Computed values

compound, system, theory, remark, Ga 2p XPS binding energy shift vs. the mean over Ga atoms in the defect-free film [eV]
amorphous InGaZnO4 (cooled at 3 K/ps), "Ga atom (with a share of the trapped electrons; neighbours O at 1.88, 1.88 and 1.97 Å; nearest metal Zn at 2.51 Å; 1.41 Å from the defect) at an O vacancy (charge 0; the missing O was bonded to 2 Ga and 1 Zn; nearest metals Ga at 1.4 Å, Zn at 1.4 Å, Ga at 2.1 Å, Zn at 3.5 Å and Zn at 3.6 Å)", r2SCAN ΔSCF, not checked against measurements; a learned potential made the glass, -0.91